DFT results

With r2SCAN+U, we obtain for Sr₅FeMo₄O₁₅ (No. 1) an elastic constant C11 of 273 GPa, an elastic constant C12 of 114 GPa, an elastic constant C13 of 109 GPa, an elastic constant C22 of 276 GPa, an elastic constant C23 of 121 GPa and an elastic constant C33 of 281 GPa. With r²SCAN, we obtain for CaY₂Sn₂ (No. 127) an elastic constant C11 of 103 GPa, an elastic constant C12 of 42.2 GPa, an elastic constant C13 of 34.4 GPa, an elastic constant C33 of 97.2 GPa, an elastic constant C44 of 46.2 GPa and an elastic constant C66 of 45.4 GPa. With r²SCAN, we obtain for AlSnAsO6 (P-31c) an elastic constant C11 of 430 GPa, an elastic constant C12 of 149 GPa, an elastic constant C13 of 140 GPa, an elastic constant C33 of 345 GPa, an elastic constant C44 of 145 GPa and an elastic constant C15 of 19.2 GPa. Calculations on Au₂O₃ (gold sesquioxide) (No. 43) with r²SCAN yield an elastic constant C44 of 48.3 GPa, an elastic constant C55 of 36.9 GPa and an elastic constant C66 of 66.4 GPa. Calculations on Rb₂Rh₃S₄ (No. 69) with r²SCAN yield an elastic constant C11 of 82.2 GPa, an elastic constant C12 of 31.3 GPa, an elastic constant C13 of 11.1 GPa, an elastic constant C22 of 85.4 GPa, an elastic constant C23 of 12.6 GPa and an elastic constant C33 of 26.5 GPa. Calculations on BaCuScSe₃ (No. 11) with r2SCAN+rVV10 yield an elastic constant C44 of 31.7 GPa, an elastic constant C55 of 26.7 GPa, an elastic constant C66 of 44.3 GPa, an elastic constant C15 of -7.4 GPa, an elastic constant C25 of -2.0 GPa and an elastic constant C35 of 2.5 GPa. Calculations on NiAl2O4 (Imma) with r2SCAN+U yield an elastic constant C44 of 64.4 GPa, an elastic constant C55 of 133 GPa and an elastic constant C66 of 58.3 GPa. Calculations on CsRb₃Cd₂Pb₂ (No. 6) with r²SCAN yield an elastic constant C11 of 18.8 GPa, an elastic constant C12 of 6.5 GPa, an elastic constant C13 of 10.9 GPa, an elastic constant C22 of 18.1 GPa, an elastic constant C23 of 9.9 GPa and an elastic constant C33 of 17.1 GPa. Calculations on C₁₃H₅Cl₄N₂S (No. 2) with r2SCAN+rVV10 yield an elastic constant C45 of -0.1 GPa, an elastic constant C46 of -0.6 GPa and an elastic constant C56 of -0.3 GPa. Calculations on WO₃ (tungstia) (No. 14) with r²SCAN yield an elastic constant C44 of 52.5 GPa, an elastic constant C55 of 58.0 GPa, an elastic constant C66 of 48.9 GPa, an elastic constant C15 of -28.3 GPa, an elastic constant C25 of -25.1 GPa and an elastic constant C35 of -13.6 GPa. With r²SCAN, we obtain for Sr₄Pd₂Au (No. 8) an elastic constant C44 of 19.3 GPa, an elastic constant C55 of 12.9 GPa, an elastic constant C66 of 22.2 GPa, an elastic constant C15 of 0.3 GPa, an elastic constant C25 of -0.8 GPa and an elastic constant C35 of -4.4 GPa. With r²SCAN, we obtain for Sr2Nb2O7 (C2/m) an elastic constant C46 of 13.9 GPa.